| crystal | system | theory | remark | quadrupole coupling C_Q of ⁷¹Ga [MHz] |
|---|---|---|---|---|
| amorphous InGaZnO4 generated with a cooling rate of 3 K/ps | Ga atom (bonded to 5 O at 1.87 to 2.13 Å), non-defective cell, melt-quench realization 8 | r2SCAN with semicore states | such values missed their lab check; a learned potential made the glass | 14.0 |